Calculated properties

According to RPBE//r²SCAN+rVV10, an inhibitor layer of phenylphosphonic acid (bound by PhPO3H2 → PC6H6O3* + ½ H2) on bare Cu(111) (1.48 nm² cell) (remark: r2SCAN+rVV10 missed its lab check on layers' densities and losses) has a reaction energy per added molecule (from 4 to 4.7 per nm²) of 2.74 eV and a reaction energy per added molecule (from 4.7 to 5.4 per nm²) of 6.75 eV.